Simulation summary

Compound, Case, Method, Remark, Total net Bader charge summed over the adsorbate atoms [e], "Work function change upon adsorption, ΔΦ [eV]", Largest harmonic frequency of the adsorbed species [1/cm]
SiHI2 adsorbed on the Si-terminated (111) face of NiSi2 after preadsorption of 7.8 CO species per nm², A = 1.15 nm², rev-vdW-DF2, the layer rearranges into a lower form than its reference; an adsorbed state may be short-lived; the layer has a lower arrangement that the search missed; the layer is metastable, -0.05, -0.21, 2174